First-principles data

At the PBE level, CoPd (11-20) (R-3m, rhombohedral) (9.2-Å-thick slab) shows a near-Fermi-level density of states (DOS, window half-width ≈ 0.2 eV) of 1.230 states/eV per atom, a spin polarization near the Fermi level of -71.37 % and a maximum site-projected spin moment of 2.030 μB. According to PBE, PtPdSi2 (100) (Pmn21, orthorhombic) (3.5-Å-thick slab) has a near-Fermi-level density of states (DOS, window half-width ≈ 0.2 eV) of 0.627 states/eV per atom. According to PBE, PdPtTe2 (R3m) has a near-Fermi-level density of states (DOS, window half-width ≈ 0.2 eV) of 0.491 states/eV per atom and a ⟨vF⟩ of 7.520 10⁵ m/s. According to PBE, the (11-20) surface of CaGa2 (P63/mmc) (9.0 Å film) has a near-Fermi-level density of states (DOS, window half-width ≈ 0.2 eV) of 0.684 states/eV per atom.